{"formula": "orthorhombic Au3Ca2In4Si2", "sg": "Cmmm", "xc": "r2SCAN", "electrons per atom (filled shells, Si 3p)": 3.4, "band centre from the Fermi level (filled shells, Si 3p) [eV]": -3.27}
{"formula": "tetragonal AlCu3Ga4La2", "sg": "P-4m2", "xc": "r2SCAN", "shear modulus [GPa]": 51.3, "Young's modulus [GPa]": 130, "Poisson ratio": 0.26, "density [g/cm³]": 6.87, "hydrostatic bulk modulus [GPa]": 91.2, "universal anisotropy index": 0.49}
{"formula": "monoclinic Cu2Hf2Pd3", "sg": "C2/m", "xc": "r2SCAN", "states at the Fermi level per eV per atom of its element (Hf 5d)": 0.56, "states at the Fermi level per eV per atom of its element (Pd 4d)": 0.11, "states at the Fermi level per eV per atom of its element (Cu 3d)": 0.095}
{"formula": "monoclinic Cu2InS3", "sg": "Cc", "xc": "r2SCAN", "mean Bader charge (Cu) [e]": 0.60, "mean Bader charge (In) [e]": 1.31, "mean Bader charge (S) [e]": -0.84}
{"formula": "orthorhombic Mo14NbTa", "sg": "Cmmm", "xc": "r2SCAN", "interband ε2 (0.5 eV)": 31, "interband ε2 (0.75 eV)": 24, "interband ε2 (1 eV)": 26, "interband ε2 (1.25 eV)": 30, "interband ε2 (1.5 eV)": 32, "interband ε2 (2 eV)": 29}
{"formula": "ScPd3Au3", "sg": "R-3", "xc": "r2SCAN", "resistivity times mean free path along worst axis [×10⁻¹⁶ Ω m²]": 16.7}
{"formula": "tetragonal Cl4F2PtRb2", "sg": "I4/mmm", "xc": "r2SCAN+rVV10", "electrons per atom (filled shells, Rb 4p)": 6.0, "band centre from the valence band top (filled shells, Rb 4p) [eV]": -8.55, "electrons per atom (filled shells, Pt 5d)": 7.8, "band centre from the valence band top (filled shells, Pt 5d) [eV]": -3.22, "electrons per atom (filled shells, Cl 3p)": 5.4, "band centre from the valence band top (filled shells, Cl 3p) [eV]": -1.83}
{"formula": "Ba2Cu2Zn15", "sg": "R-3m", "xc": "r2SCAN", "plasma frequency [eV]": 4.11, "rms Fermi velocity [×10⁵ m/s]": 5.27, "resistivity times mean free path [×10⁻¹⁶ Ω m²]": 17.0, "lowest plasma frequency [eV]": 3.74, "highest plasma frequency [eV]": 4.76, "resistivity times mean free path along best axis [×10⁻¹⁶ Ω m²]": 13.1}
{"formula": "rhombohedral O6ScVY2", "sg": "R3", "xc": "r2SCAN+U", "electron mass (in the ab plane) [m_e]": 23, "electron mass (along c) [m_e]": 5.6}
{"formula": "antiperovskite AgFe3N", "xc": "r2SCAN", "unscreened plasma energy of free electrons [eV]": 3.25, "sunlight absorbed by an opaque piece [%]": 48, "daylight through a 10 nm film [%]": 29, "mean interband ε2 from 800 to 2500 nm": 26}
{"formula": "orthorhombic Fe2NaO12P3Zn", "sg": "P212121", "xc": "HSE06", "sizes of the largest moments within atomic spheres (Fe) [μB]": 4.01, "sizes of the largest moments within atomic spheres (O) [μB]": 0.12}
{"formula": "triclinic AlCoO8W2", "sg": "P-1", "xc": "r2SCAN+U", "mean Bader basin volume (Co) [Å³]": 8.9, "mean Bader basin volume (Al) [Å³]": 3.3, "mean Bader basin volume (W) [Å³]": 9.2, "mean Bader basin volume (O) [Å³]": 11.9}